Calculated properties

Crystal, Symmetry, Case, Method, Remark, Result, experiment
Ag2HgGeS4, Pc, -, r²SCAN, -, EFG tensor eigenvalue V_zz for Hg 9.43 ×10²¹ V/m²; electric field gradient asymmetry η at the mercury nucleus 0.98; absolute value of the nuclear quadrupole coupling constant of mercury 88.3 MHz; highest NQR transition frequency for Hg 50.7 MHz, -
NiCoPd2Te6, R3, -, r²SCAN, -, magnetic Curie temperature 101 K; magnetic transition temperature (MFA) 141 K; magnon band width 60 meV, -
MnPd9Sn2, P4/mmm, -, r²SCAN + spin-orbit coupling, -, anisotropy constant K 0.15 MJ/m³; MCA energy 0.18 meV per magnetic atom; μ₀H_a 1.3 T, -
intermetallic CaLa2Au2, "P4/mbm, No. 127", -, r²SCAN, -, EFG tensor eigenvalue V_zz for Au 19.2 ×10²¹ V/m²; electric field gradient asymmetry η at the gold nucleus 0.31; absolute value of the nuclear quadrupole coupling constant of gold 254 MHz; highest NQR transition frequency for Au 129 MHz, -
yttrium nickel platinum silicide (Y2NiPtSi4), "Amm2, No. 38", -, r²SCAN, -, EFG tensor eigenvalue V_zz for Pt 2.80 ×10²¹ V/m²; electric field gradient asymmetry η at the platinum nucleus 0.75, -
bcc Li, -, -, r²SCAN+rVV10, -, v_L 5.91 km/s; S-wave velocity V_S 2.88 km/s; Debye temperature 312 K, "longitudinal speed of sound 6030 m/s (bcc, 293 K), transverse speed of sound 2.8 km/s, Debye temperature 344 K (calorimetric, limit T to 0 K)"
intermetallic Y2PtAgGa4, "Amm2, No. 38", -, r²SCAN, -, EFG tensor eigenvalue V_zz for Pt 10.3 ×10²¹ V/m²; electric field gradient asymmetry η at the platinum nucleus 0.47; electric field gradient asymmetry η at the silver nucleus 0.20, -
Sn(100)/KBr(110) (rock salt structure) interface, -, -, r²SCAN+rVV10, -, equilibrium interfacial distance d_0 3.34 Å, -
Y2FeRh2Ir2B4, "Fmmm, No. 69", Ir-193 Mossbauer data, r²SCAN, -, quadrupolar splitting for Ir -1.83 mm/s; EFG tensor eigenvalue V_zz for Ir -11.7 ×10²¹ V/m²; electric field gradient asymmetry η at the iridium nucleus 0.30, -
intermetallic La2Au6In, "P-3m1, No. 164", -, r²SCAN, -, absolute value of the nuclear quadrupole coupling constant of gold 104 MHz; highest NQR transition frequency for Au 52.2 MHz, -
intermetallic MnPt6Au, "P4/mmm, No. 123", -, r²SCAN + spin-orbit coupling, -, anisotropy constant K -0.91 MJ/m³; MCA energy -0.70 meV per magnetic atom, -
intermetallic PtAgAu3, "C2/c, No. 15", -, r²SCAN, -, EFG tensor eigenvalue V_zz for Pt -1.63 ×10²¹ V/m²; electric field gradient asymmetry η at the platinum nucleus 0.64, -
vanadium aluminum nitride (V3Al2N), "P4132, No. 213", -, r²SCAN, -, E_above_hull 33 meV/atom, -
ZnInGaO4, Cmcm, "Ga on In's site, in the growth that favours it most", r²SCAN with HSE06 band edges, -, ΔE_f(q = 0) with the Fermi energy at the VBM 0.64 eV, -
cesium mercury scandium selenide (CsHgScSe3), "Cmcm, No. 63", -, r²SCAN+rVV10, -, absolute value of the nuclear quadrupole coupling constant of mercury 166 MHz; highest NQR transition frequency for Hg 85.6 MHz, -
intermetallic BaPtIn6, "P4/mmm, No. 123", -, r²SCAN, -, EFG tensor eigenvalue V_zz for Pt 2.06 ×10²¹ V/m²; electric field gradient asymmetry η at the platinum nucleus 0.00, -
film of hexagonal InGaO3(11-20) on orthorhombic PdSe2(001), -, -, r²SCAN+rVV10 with HSE06 band edges, this method missed its lab check, CBO (InGaO3 relative to PdSe2) 1.02 eV, -
Ba0.8La0.2O1.1/GaN gate stack, -, -, r²SCAN, a learned potential made the glass, ρ (insulator) 5.394 g/cc; electronic dielectric constant of the gate insulator 3.766, -
SrTiO3, R-3c, "interstitial Ti, in the growth that favours it most", r²SCAN with HSE06 band edges, "further charges may be stable; By its imaginary polar vibration the perfect crystal would distort at 0 K, and these numbers are for the undistorted form", defect formation enthalpy with the Fermi energy at midgap -1.86 eV, -
Bi2Te2S on MoO3, -, -, HSE06 with a spin-orbit shift, "unreliable, as it has next to no gap", computed E_g(MoO3) 3.037 eV; computed E_g(Bi2Te2S) 0.576 eV, -
La2FeCo2, Immm, -, r²SCAN + spin-orbit coupling, -, lanthanum orbital moment m_orb for the [0 −0.53 1] spin direction -0.010 μ_B; iron orbital moment m_orb for the [0 −0.53 1] spin direction 0.052 μ_B; cobalt orbital moment m_orb for the [0 −0.53 1] spin direction 0.066 μ_B; m_orb(La) for M ∥ a -0.011 μ_B; m_orb(Fe) for M ∥ a 0.056 μ_B, -
manganese iron gold nitride (MnFe2AuN), "P4/mmm, No. 123", -, r²SCAN + spin-orbit coupling, -, Mn orbital moment for magnetization along the c axis 0.005 μ_B; Fe orbital moment for magnetization along the c axis 0.063 μ_B; Au orbital moment for magnetization along the c axis 0.056 μ_B; m_orb(Mn) for M ∥ a 0.010 μ_B; m_orb(Fe) for M ∥ a 0.054 μ_B; m_orb(Au) for M ∥ a 0.057 μ_B, -
Co2FeO4, P4122, -, r²SCAN+U, -, E_above_hull 18 meV/atom; density 5.59 g/cc, -
titanium iron germanide (Ti2Fe3Ge), "P63/mmc, No. 194", -, r²SCAN + spin-orbit coupling, -, Ti orbital moment for magnetization along the c axis -0.018 μ_B; Fe orbital moment for magnetization along the c axis 0.045 μ_B; m_orb(Ti) for M ∥ a -0.027 μ_B; m_orb(Fe) for M ∥ a 0.050 μ_B, -